Simulation summary

| Formula | Space group | System | Method | Largest spin moment on one atom [μB] |
|---|---|---|---|---|
| Fe2As2O7 | C2/m | on the lattice of Fe2P2O7 | HSE | 3.661 |
| CoPtF6 | R-3 | +1.6% biaxial strain in the (10-10) plane, other dimensions held | r²SCAN+rVV10 | 2.702 |